DFT results

crystal & symmetry & case & theory & remark & result & observed \\
\hline
Ti$_8$C$_5$ & R-3m, No. 166 & at p = 8 GPa & rSCAN & - & calculated band-gap energy 0.0 eV & - \\
BN (boron nitride) & P-6m2, No. 187 & starting from the P-6m2 structure & PET-OMat-S (machine-learned potential) & doubtful: it includes the strain energy of another functional's geometry & ΔH$_f$ -1.3 eV atom⁻¹ & BN (c-BN (cubic)): formation enthalpy -266.8 kJ/mol (298 K, fluorine bomb calorimetry) \\
In2GaSb3 & Imm2 & - & PBEsol & - & polycrystalline shear modulus in the Voigt-Reuss-Hill approximation 23.18 GPa; Hill Young's modulus E$_H$ 59.41 GPa; Voigt-Reuss-Hill Poisson ratio ν$_{VRH}$ 0.281; theoretical Vickers hardness (H$_v$, empirical model) 3.501 GPa; isotropic aggregate V$_P$ 3.669 km s⁻¹; aggregate shear-wave velocity V$_S$ 2.024 km s⁻¹ & - \\
ordered Hf$_{0.75}$Zr$_{0.25}$O$_2$ & Cmmm, No. 65 & - & PET-OMat-S (machine-learned potential) & - & volume 11 A^3/atom & - \\